Computed values

Calculations on LiAlSiS4 (space group #82) with GW (G₀W₀@r2SCAN) yield a theoretical band gap of 5.08 eV. Calculations on La4N2S3 (space group Pnnm) with DD-r2SCANH with spin-orbit coupling yield a theoretical band gap of 2.27 eV. Calculations on (CNCl)4(CCl4) (space group #81) with DD-r2SCANH yield a theoretical band gap of 8.92 eV. Calculations on CsAsTeO6 (space group #91) with HSE06 hybrid DFT yield a theoretical band gap of 1.98 eV. With DFT (PBE), we obtain for LiH (space group #225) a theoretical band gap of 2.98 eV. Calculations on β-Ga2Se3 with GW (G₀W₀@r2SCAN) yield a theoretical band gap of 2.48 eV. In the lab, Ga2Se3 (Cc) shows a band gap of 1.96 eV (β, 300 K, indirect, electroabsorption). Calculations on LiBePO4 (space group #82) with an optimally tuned hybrid yield a theoretical band gap of 10.81 eV. With r2SCAN meta-GGA, we obtain for ZrNbRe2 (space group #225) a theoretical band gap of 0.00 eV.